Simulation summary

crystal & symmetry & case & method & remark & deuterium-to-hydrogen diffusivity ratio at 100 °C & deuterium-to-hydrogen diffusivity ratio at 400 °C & deuterium-to-hydrogen diffusivity ratio at 800 °C \\
\hline
tantalum carbide (TaC) & Fm-3m, no. 225 & interstitial hydrogen (Hᵢ) diffusion, no tunneling & r2SCAN + harmonic transition-state theory & not checked against measurements; most of the impurity would be trapped at vacancies, so a measured diffusivity would be lower & 0.30 & 0.49 & 0.60 \\
trinickel silicide (Ni₃Si) & Pm-3m, no. 221 & interstitial hydrogen (Hᵢ) diffusion, no tunneling & r2SCAN + harmonic transition-state theory & not checked against measurements & 0.87 & 0.79 & 0.74 \\
palladium (Pd) & Fm-3m, no. 225 & interstitial hydrogen (Hᵢ) diffusion, no tunneling & r2SCAN + harmonic transition-state theory & this method missed its lab check on activation energies; run without spin, though r2SCAN would give the crystal moments & 1.51 & 0.93 & 0.79 \\
iridium oxide (IrO₂) & P4₂/mnm, no. 136 & interstitial hydrogen (Hᵢ) diffusion, no tunneling, direction unspecified & r2SCAN + harmonic transition-state theory & not checked against measurements & 0.25 & 0.43 & 0.56 \\
ditantalum nitride (Ta₂N) & P-31m, no. 162 & interstitial hydrogen (Hᵢ) diffusion, no tunneling, direction unspecified & r2SCAN + harmonic transition-state theory & not checked against measurements; reaching this path from the most stable site may cost more & 1.64 & 1.01 & 0.83 \\
V & Im-3m & H migration by the interstitial mechanism, no tunneling & r2SCAN + harmonic transition-state theory & this method missed its lab check on activation energies; run without spin, though r2SCAN would give the crystal moments; rough, as the barrier is comparable to kT & 0.58 & 0.67 & 0.70 \\
zirconium (Zr) & P6₃/mmc, no. 194 & interstitial hydrogen (Hᵢ) diffusion, no tunneling, direction unspecified & r2SCAN + harmonic transition-state theory & this method missed its lab check on activation energies & 0.82 & 0.78 & 0.74 \\